Computed values

LAK with a full core hole on r2SCAN geometries run on a-InGaZnO4 (cooling rate 3 K/ps), O atom (neighbours Zn at 1.91 Å (which has 4 O), Zn at 1.97 Å (4 O), In at 2.08 Å (5 O), In at 2.56 Å (6 O)), quenched structure 2, no defects, broadening of 1 eV, energy axis shifted so the ZnO peak matches experiment (remark: not checked against measurements; a learned potential made the glass) finished: O K-edge absorption intensity at the top of peak 1 of 3 (as a cross section) = 0.84 Mb, absolute height of the 2nd of 3 peaks in the oxygen K-edge absorption spectrum = 0.61 Mb, O K-edge XANES intensity at the top of peak 3 of 3 (as a cross section) = 0.64 Mb